Zr2Pt2Ga in C2/c, (010) surface, 8.4 Å film by PBEsol → surface energy σ 1.9 J/m^2
Pd₃Te₄ in Fd-3m by r2SCAN+SOC → density of states within about 0.4 eV of the Fermi energy 0.542 states/eV per atom
AlPSiS in P3m1, 2D form, 1 layer thick by HLE16 (remark: doubtful) → CBM depth below vacuum 5.1 eV
NiHf₂C in Cmcm by HSE06 → computed band-gap energy 0.0 eV